{"formula": "La4N2O3", "sg": "C2/m", "case": "neutral La vacancy (6-fold site), 45-atom cell", "xc": "HISS", "remark": "doubtful", "theoretical widest gap near the Fermi level [eV]": 1.873}
{"formula": "Ca2Pt3Sn", "sg": "R-3m", "case": "Pt-site Pd, 1 in 12", "xc": "HSE", "density of states within about 0.4 eV of the Fermi level [states/eV per atom]": 0.333}
{"formula": "La2RhGe", "sg": "Amm2", "case": "neutral B interstitial, 24-atom cell", "xc": "GGA-PBEsol", "density of states within about 0.4 eV of the Fermi level [states/eV per atom]": 0.758}
{"formula": "La6Au3Cd2Cu10Sn9", "sg": "C2", "case": "close pair", "xc": "r²SCAN", "shortest distance between the two Cd atoms [Å]": 3.133}
{"formula": "hexagonal gallium sesquisulfide", "sg": "P61", "case": "S-site Bi (site 3 of 3), 1 in 18", "xc": "MS-PBEl", "net spin moment of the cell [μB]": 1, "largest spin moment on one atom [μB]": 0.363}
{"formula": "Ta4CuTe4Se4", "sg": "F-43m", "case": "neutral Se on the Te site, 52-atom cell, from the pure elements", "xc": "GGA-PBEsol", "formation energy [eV]": -0.40}
{"formula": "Hf2ZrIn3", "sg": "Cmmm", "case": "(010) facet, 19.7 Å film", "xc": "HSE", "remark": "doubtful: it includes the strain energy of another functional's geometry", "surface energy [J/m2]": 1.43}
{"formula": "TiTaZnC", "sg": "R3m", "xc": "GGA-PBEsol", "elastic constant C13 [GPa]": 102.1, "elastic constant C33 [GPa]": 240.9, "elastic constant C44 [GPa]": 74.15, "Poisson's ratio (Hill average)": 0.268, "longitudinal speed of sound in a polycrystal [km/s]": 5.476, "transverse speed of sound in a polycrystal [km/s]": 3.083}
{"formula": "Y2TaNbSe8", "sg": "C2", "xc": "AM05", "density of states within about 0.4 eV of the Fermi level [states/eV per atom]": 0.113}
{"formula": "post-perovskite magnesium metagermanate", "experiment": "MgGeO3 (phase not stated): formation enthalpy -1208.3 kJ/mol (298 K)", "xc": "LDA", "remark": "doubtful: it includes the strain energy of another functional's geometry", "formation energy [eV/atom]": -2.44}
{"formula": "CePd2Al2", "sg": "Cmme", "xc": "r²SCAN", "density of states within about 0.4 eV of the Fermi level [states/eV per atom]": 0.901, "spin polarisation near the Fermi level [%]": 22.26, "largest spin moment on one atom [μB]": 0.921}
{"formula": "CaAg6In6", "sg": "C2/m", "case": "Zn substituting for Ag (site 1 of 2), 1 in 12", "xc": "HSE", "density of states within about 0.4 eV of the Fermi level [states/eV per atom]": 0.285}
{"formula": "Chevrel-phase Mo3Te4", "case": "Mo-site Ag, 1 in 12", "xc": "GGA-PBEsol", "substitution energy [eV]": 1.35}
{"formula": "MgBe2Se3", "sg": "Cc", "case": "(010) facet, 11.5 Å film", "xc": "TASK", "theoretical band gap [eV]": 4.27}
{"formula": "wurtzite ZnS", "sg": "P63mc", "case": "Nb substituting for Zn, 1 in 18", "xc": "r²SCAN+D3(BJ)-ATM", "net spin moment of the cell [μB]": 3, "largest spin moment on one atom [μB]": 1.688}
{"formula": "Nb8Sn", "sg": "I4/mmm", "xc": "GGA-PBEsol", "bulk modulus [GPa]": 172}